When Sm6TaO12 [R-3] is calculated with SevenNet-l3i5 (machine-learned potential), the compression modulus is 132 GPa.
When unstrained SiC (cubic, F-43m) is measured, the smallest direct gap is 6.0 eV (300 K). We ran r2SCAN meta-GGA on 33R-SiC [R3m] (+1.2% biaxial strain in the (10-10) plane) and found that its theoretical min. direct gap is 3.517 eV.